Computed values

r2SCAN predicts that Gd on C's site in C (Fd-3m) (charge -1) has a direction-independent on-site spring constant k of gadolinium of 38.9 eV/Å².

rev-vdW-DF2 predicts that CH2CHCCH2* + O* → CH2CCHCH* + OH* on Rh(111) (remark: not checked against measurements) has a reaction energy at infinite separation of the adsorbed species of 0.20 eV.